SiGeBi2Te6 [#157] | BEEF-vdW | bulk modulus 11 GPa
Rb2TeSeS4 [P1] | HSE | bulk modulus 15 GPa
GdCu2Ge2 [I4/mmm] | GGA-PBEsol | bulk modulus 111 GPa
CdSbAsO5 [#2] | MACE-MPA-0 (machine-learned potential) | bulk modulus 41 GPa
Ag6Ga4Al2Se5S7 [#1] | PET-OMat-S+D3(BJ) (machine-learned potential) | bulk modulus 51 GPa
Sr2TiPd3As4 [P-4m2] | PET-OMat-S (machine-learned potential) | bulk modulus 79 GPa
RbKScSbTe4 [#10] | r²SCAN | bulk modulus 31 GPa
Ga2Al2PSb2As [#25] | GAM | bulk modulus 52 GPa
Y3AuAl3Si2 [#189] | SevenNet-l3i5 (machine-learned potential) | bulk modulus 85 GPa
Mn2Fe3Co2 [#12] | MACE-MPA-0 (machine-learned potential) | bulk modulus 145 GPa
AgSnSb [#216] | GGA-PBEsol | bulk modulus 67 GPa
AlSe [Cm] | r2SCAN+D3(BJ) | bulk modulus 31 GPa
HfZr3TiN5 [#107] | GGA-PBEsol | bulk modulus 273 GPa
Sn3Ge5Si4 [#6] | GGA-PBEsol | bulk modulus 65 GPa
Li3TaO4 [#31] | SevenNet-l3i5 (machine-learned potential) | bulk modulus 58 GPa
Sr2CaV2O7 [#38] | PET-OMAD-S (machine-learned potential) | bulk modulus 161 GPa
Mg2Ag3In [#164] | GGA-PBEsol | bulk modulus 80 GPa
InAuNiSn [#12] | GGA-PBEsol | bulk modulus 109 GPa
Nb2Co2SiGe [#115] | HSE | bulk modulus 212 GPa
CsKO8BrCl [#160] | GGA-PBEsol | bulk modulus 15 GPa
Ti8N3O2 [#12] | MACE-MPA-0 (machine-learned potential) | bulk modulus 174 GPa
ZnAlAsS [#8] | PET-OMat-S (machine-learned potential) | bulk modulus 64 GPa
Sn3Ge3N8 [Imm2] | r²SCAN | bulk modulus 206 GPa
La3Zn2 [#139] | GGA-PBEsol | bulk modulus 37 GPa